{"compound": "free pair of neutral carbon and tungsten atoms", "system": "lowest electronic state found, spin-unrestricted", "method": "scalar-relativistic CCSD(T)", "remark": "unlike r2SCAN's", "difference between the numbers of majority- and minority-spin electrons at 0.6 Å": 0.00}
{"compound": "polar o-phase of HfO2 (Pca2₁)", "system": "(111) film at -1% biaxial strain", "method": "r2SCAN+rVV10", "remark": "not checked against measurements", "direction-averaged clamped-strain static permittivity": 20.3, "film k value (static, out-of-plane, fixed strain)": 21.1, "one third of the trace of the optical dielectric tensor": 4.74, "static dielectric constant along the long a axis at fixed strain": 18.2, "κ along b (static, fixed strain)": 22.0, "ε_c at fixed strain (static, polar axis)": 20.7}
{"compound": "bare (110) face of tungsten", "system": "full inhibitor layer of 1,3-dimethylimidazol-2-ylidene (bound by IMe → C5H7N2* + ½ H2), 1.48 nm² cell, 3.4 molecules per nm²", "method": "r2SCAN+rVV10", "remark": "this method missed its lab check on layers' densities and losses; the full layer is bonded otherwise than a lone molecule", "mean ΔE_r per molecule [eV]": -2.51, "ΔE_r of re-attaching the weakest-held molecule [eV]": -1.95}
{"compound": "polar orthorhombic (Pca21) ZrO2 with Al on 3.12% of the cation sites and Ta on 3.12% of the cation sites", "system": "stress-free, one quasi-random Zr30AlTaO64 cell, uniform polarization reversal through the tetragonal structure", "method": "HSE06 on r2SCAN+rVV10 geometries", "computed band gap (at the transition state) [eV]": 5.46}
{"compound": "amorphous In-Ga-Zn-O (In:Ga:Zn = 1:1:2)", "system": "In atom (bonded to 5 O; 2.46 Å from the defect) at interstitial H (charge -1; as a hydroxyl; nearest metals Zn at 2.3 Å, In at 2.5 Å, In at 2.8 Å, Zn at 2.8 Å and Ga at 3.1 Å)", "method": "LAK on r2SCAN geometries", "remark": "such values missed their lab check, which had only other elements; a learned potential made the glass; it may ionize in a larger cell; metals trap two of the electrons, and in HSE06 such forms are almost never as stable as charge +1; includes a lasting rearrangement of the glass", "¹¹⁵In NMR quadrupolar coupling parameter C_Q [MHz]": 266}
{"compound": "gaseous Cr(PF3)3⁻", "system": "sextet, anion of: tris(trifluorophosphine)chromium", "method": "ωB97M-V//ωB97X-D3(BJ)", "remark": "a ground state's spin is unsure", "E_el(doublet) − E_el(sextet) [eV]": 0.03, "electronic energy of the S = 3/2 state relative to the S = 5/2 state [eV]": 0.17}
{"compound": "gas-phase DEA channel V(SH)4 + e⁻ → V(SH)3 + SH⁻", "method": "ωB97M-V//ωB97X-D3(BJ)", "remark": "not checked against measurements; unsure, as CCSD(T) disagrees", "thermodynamic threshold energy at 0 K [eV]": 0.10}
{"compound": "gas-phase ligand exchange Cu(Me-amd) + AlCl3 → CuCl + Al(Me-amd)Cl2", "system": "Me-amd: N,N'-dimethylacetamidinate", "method": "ωB97X-D3(BJ)", "ΔS_TS (298 K, 1 bar, singlet, step 2 of 2, vs. separated reactants) [J/(mol K)]": -188.8, "ΔZPVE (TS minus isolated reactants, singlet PES, step 2 of 2) [kJ mol⁻¹]": 5.9}
{"compound": "aqueous cleavage of the Si-O bond of Si(OH)2-O in the ring Si(OH)2O(SiH2O) (a cluster model of strained SiO2) by acid hydrolysis with H3O⁺", "system": "3 further explicit waters, etchant at 1 mol/L, an alternative to the lowest path found, associative path", "method": "LC-ωPBE-D3(BJ)/SMD//B3LYP-D4", "remark": "this method missed its lab check; probably too high, as the hydronium must stay beside the bond", "ΔG‡(25 °C, largest rise from reactants or any earlier minimum) [kJ mol⁻¹]": 52.3}
{"compound": "amorphous In-Ga-Zn-O (In:Ga:Zn = 1:1:4)", "system": "O atom (bonded to 1 Ga and 3 Zn; 3.12 Å from the defect) at an O vacancy holding one H (charge +1; as H on metal; the missing O was bonded to 1 Ga and 3 Zn; nearest metals Ga at 1.7 Å, Zn at 1.9 Å, Zn at 2.5 Å, Zn at 2.6 Å and Zn at 3.2 Å)", "method": "LAK on r2SCAN geometries", "remark": "such values missed their lab check; a learned potential made the glass; includes a lasting rearrangement of the glass", "¹⁷O NMR quadrupolar coupling parameter C_Q [MHz]": 3.04}
{"compound": "the gas-phase dissociation SiH2(py) → SiH2 + pyridine", "system": "py: pyridine", "method": "r2SCAN-D4//ωB97X-D3(BJ)", "remark": "not checked against measurements", "bond dissociation energy at 0 K [eV]": 1.54}
{"compound": "free pair of neutral selenium and osmium atoms", "system": "lowest electronic state found, relative to the separate atoms", "method": "scalar-relativistic MP2", "remark": "not checked against measurements", "E_int at R = 0.5 Å [eV]": 3055.9, "E_int at R = 0.6 Å [eV]": 1593.6, "E_int at R = 0.7 Å [eV]": 888.2, "E_int at R = 0.8 Å [eV]": 527.2, "E_int at R = 0.9 Å [eV]": 324.5, "E_int at R = 1 Å [eV]": 202.9}
{"compound": "β-Si3N4(0001) with 6.0 OH and 6.0 NH per nm²", "system": "reaction O-H* + Ru(PhEt)(Et-chd) → O-Ru(Et-chd)(PhEt·H)* (Ru(PhEt)(Et-chd) = (1-ethyl-1,4-cyclohexadiene)(ethylbenzene)ruthenium), 1.50 nm² cell, gas at 10 Pa", "method": "transition-state theory on rev-vdW-DF2//r2SCAN+rVV10", "remark": "this method missed its lab check on sticking probabilities; a lower path may exist; the product can fall back, so it assumes a further step that takes 1 s; the slab has a lower form; with estimated vibrations", "log10(net TOF / s⁻¹) at 150 °C, without competing reactions": -17.6, "log10(net TOF / s⁻¹) at 250 °C, without competing reactions": -17.4, "log10(net TOF / s⁻¹) at 350 °C, without competing reactions": -17.2, "log10(net TOF / s⁻¹) at 450 °C, without competing reactions": -17.0}
{"compound": "polar orthorhombic (Pca21) HfO2 with Al on 12.5% of the cation sites and F on 6.25% of the anion sites", "system": "stress-free, one quasi-random Hf28Al4O60F4 cell", "method": "r2SCAN+rVV10", "remark": "a more distorted form of the stress-free polar phase is lower", "average dynamical charge of Al, Born (transverse) [e]": 3.35, "average dynamical charge of Hf, Born (transverse) [e]": 5.10, "average dynamical charge of O, Born (transverse) [e]": -2.50, "average dynamical charge of F, Born (transverse) [e]": -1.49}
{"compound": "SiH2(NEt2)2 adsorbed on hydroxylated anatase TiO2(001), with 4.7 terminal OH per nm²", "system": "coverage 0.39 per nm², reacted: its Si on 1 O, rearranged, and in the adsorbate 1 Si-H bond opened and 1 N-H bond formed, and in the surface 1 O-H bond opened and 1 O-H bond formed", "method": "RPBE-D3//r2SCAN+rVV10", "remark": "not checked against measurements; electrons probably enter the slab's conduction band, so it's sensitive to the cell and method; the real surface's reconstruction is left out; other products may be lower", "reactive chemisorption energy, gas-phase reference (negative = exothermic) [eV]": -1.79}
{"compound": "the gas-phase ion-pair formation e⁻ + RhMe(CO)3 → RhMe(CO)2⁻ + CO⁺ + e⁻", "method": "CCSD(T)//ωB97X-D3(BJ)", "remark": "not checked against measurements", "thermodynamic threshold energy at 0 K [eV]": 14.06}